Calculated properties

At the PBEsol level, In₂Fe₃Ti (space group P4/mmm, tetragonal) shows a density ρ of 8.560 g/cm^3, an average nearest-neighbor distance ⟨dNN⟩ of 2.621 Å and a ⟨d⟩ from the In site to its 8 NNs of 2.728 Å.
According to r²SCAN, CoMoGe (space group Pnma, orthorhombic) has a density ρ of 9.539 g/cm^3, an average nearest-neighbor distance ⟨dNN⟩ of 2.392 Å, a cell length a of 6.126 Å, a lattice constant b of 3.690 Å, a unit-cell parameter c of 7.008 Å and a ⟨d⟩ from the Mo site to its 11 NNs of 2.739 Å.